First-principles data

We ran r²SCAN on Cl_Cu at the (211) twin boundary in θ-CuAl$_2$ (Cu substitutional site, 1.3 Å off the boundary plane, 1 solute/0.74 nm²) (remark: not checked against measurements; may depend strongly on the coverage) and found that its segregation energy from its most stable form, off the lattice sites beside an empty Cu site, in bulk CuAl2 (negative if bound) is -0.24 eV. We ran RPBE on substitutional S on the Cu site at the coincidence-site interface of Al-terminated θ-CuAl$_2$(001) and O-terminated α-quartz SiO$_2$(0001) (solute coverage 1 atom per 1.08 nm², 3:5 coincidence cell, 15° rotation, SiO$_2$ strained 3.5% and -0.4%) (remark: not checked against measurements; an idealized interface, with no sites tried inside the SiO2; the partner has distorted; the solute relaxes over 1 Å off that site) and found that its segregation energy from its most stable form, off the lattice sites beside an empty Cu site, in bulk CuAl2 (negative if bound) (most stable site) is -2.11 eV.